amorphous Ga2O3 (a-Ga2O3), Ga atom (bonded to 5 O; to 4 O without the defect; 3.32 Å from the defect) at an O vacancy (charge 0; the missing O was bonded to 3 Ga; nearest metals Ga at 1.5 Å, Ga at 1.6 Å, Ga at 2.5 Å, Ga at 3.3 Å and Ga at 3.3 Å); LAK on r2SCAN geometries (remark: such values missed their lab check; a learned potential made the glass); quadrupole coupling C_Q of ⁷¹Ga: -15.6 MHz
InGaZnO4 quenched into the amorphous state at 270 K ps⁻¹, Ga atom (with a share of the trapped electrons; neighbours O at 1.86, 1.91 and 2.17 Å; nearest metal Ga at 2.53 Å; 2.53 Å from the defect) at interstitial H (charge -1; as a hydroxyl; nearest metals Zn at 2.4 Å, Zn at 2.5 Å, Ga at 2.5 Å, Zn at 2.9 Å and Zn at 3.1 Å); LAK on r2SCAN geometries (remark: such values missed their lab check; a learned potential made the glass; metals trap two of the electrons, and in HSE06 such forms are almost never as stable as charge +1); quadrupole coupling C_Q of ⁷¹Ga: 37.7 MHz; field-gradient asymmetry η: 0.84